DFT results

TiSi$_{2}$ (Fddd), randomly placed Ar atoms on Si sites, 6.2 per 100 lattice sites, or 9% of the Si sites by GGA-PBEsol (remark: many defects may have changed form on relaxing) -> shortest Ar–Ar distance 2.65 Å, shortest Ar–Ti distance 2.31 Å, shortest Ar–Si distance 2.68 Å, shortest Ti–Ti distance 2.84 Å, shortest Ti–Si distance 2.42 Å, shortest Si–Si distance 2.32 Å
Al (Fm-3m), randomly placed Ar atoms on Al sites, 2.9 per 100 lattice sites by GGA-PBEsol (remark: many defects may have changed form on relaxing) -> shortest Ar–Ar distance 2.68 Å, shortest Ar–Al distance 2.80 Å, shortest Al–Al distance 2.57 Å